Simulation summary

- (100)-oriented Y4SiAs2Se surface in I-4m2, 8.6 Å thick layer: GGA-PBEsol E_surf 0.79 J m-2
- (10-10)-oriented Nb6CN2 surface in P-31m, 18.4 Å thick layer: PET-OMat-S (machine-learned potential) E_surf 2.39 J m-2